| Crystal | Case | Method | Remark | Titanium 2p3/2 electron binding energy below the Fermi level after calibration against a single experimental peak [eV] |
|---|---|---|---|---|
| clean (100) surface of TiN | surface Ti atom (bonded to 5 N, and to Cl of the adsorbate; 0.1 Å below the adsorbate-free surface's top heavy atom) beside intact adsorbed AlMe2Cl, surface coverage 0.86 nm⁻² | RPBE ΔSCF on r2SCAN+rVV10 geometries | its lab check passed, but had no case like this; its calibration, in a metal, may not carry over | 454.82 |
| clean (001)-oriented C54 TiSi₂ surface | surface Ti atom (bonded to 2 H and 8 Si, and to C of the adsorbate; level with the adsorbate-free surface's top heavy atom) beside reacted Sn(NMe2)4 (split into C2H6NSn (on Si and Ti), 2 × C2H6N (on Ti) and C2H6N (on Si)), surface coverage 0.64 nm⁻² | r2SCAN ΔSCF on r2SCAN+rVV10 geometries | its lab check passed, but had no case like this; the thin slab distorts; the surface is metastable, as it has a lower form; its calibration, in a metal, may not carry over; other products may be lower | 453.86 |